Simulation summary

Crystal & Space group & Functional & Electronic contribution to the dielectric constant from r2SCAN & lab value \\
\hline
Cs2SnO2 & P21/m & r2SCAN & 3.86 & - \\
LuOAt & P4/nmm & r2SCAN & 5.49 & - \\
3R-YCuO$_{2}$ & - & r2SCAN & 4.65 & - \\
TlBiCl$_{6}$ & C2/m & r2SCAN & 4.14 & - \\
Ag2BrCl & R-3m & r2SCAN & 4.98 & - \\
V2Si2O9 & Cm & r2SCAN & 2.53 & - \\
Li$_{2}$HfO$_{3}$ & C2/c & r2SCAN & 3.72 & - \\
RbLuSe$_{2}$ & R$\bar{3}$m & r2SCAN & 5.03 & - \\
Dion–Jacobson phase CsSr$_{2}$Nb$_{3}$O$_{10}$ & - & r2SCAN & 4.28 & - \\
KCaP & P4/nmm & r2SCAN & 4.89 & - \\
MgPdF$_{6}$ & R$\bar{3}$ & r2SCAN & 2.81 & - \\
Li2TiF6 & P42/mnm & r2SCAN & 2.37 & - \\
Cd$_{2}$Br$_{3}$ & P$\bar{3}$m1 & r2SCAN & 4.14 & - \\
Tl2MgCl4 & I4/mmm & r2SCAN & 3.51 & - \\
demicheleite-(Cl) (BiSCl) & Pnma & r2SCAN & 7.44 & - \\
Cs$_{4}$Mo$_{3}$O$_{10}$(OH)$_{2}$ & P1 & r2SCAN & 2.69 & - \\
Ba$_{2}$ZnAsN & P2$_{1}$/m & r2SCAN & 8.22 & - \\
rocksalt CaO & - & r2SCAN & 3.53 & electronic permittivity 3.28 (square of refractive index) \\
ScAlO$_{3}$ perovskite & - & r2SCAN & 4.11 & - \\
Cu$_{2}$GeI$_{4}$ & C2/m & r2SCAN & 6.34 & - \\
Zn$_{2}$ScO$_{2}$N & P$\bar{3}$m1 & r2SCAN & 5.50 & - \\
Ag3Mg2TaO6 & P6322 & r2SCAN & 5.39 & - \\
LiAgO & I4/mmm & r2SCAN & 5.14 & - \\
CsLi$_{2}$F$_{3}$ & Cmc2$_{1}$ & r2SCAN & 2.20 & - \\
Li$_{2}$ZnCl$_{4}$ & I$\bar{4}$2m & r2SCAN & 2.54 & - \\
LiBe2AlSe4 & Pc & r2SCAN & 5.15 & - \\
Cs$_{2}$SnO$_{3}$ & Cmcm & r2SCAN & 3.40 & - \\
CaYSi$_{4}$N$_{7}$ & P6$_{3}$ & r2SCAN & 4.71 & - \\
La$_{3}$WO$_{6}$Cl$_{3}$ & P6$_{3}$/m & r2SCAN & 4.49 & - \\
CsCuO & Cmcm & r2SCAN & 3.95 & - \\
demicheleite-(Br) (BiSBr) & Pnma & r2SCAN & 7.51 & - \\
3R-AgInO$_{2}$ & - & r2SCAN & 5.08 & - \\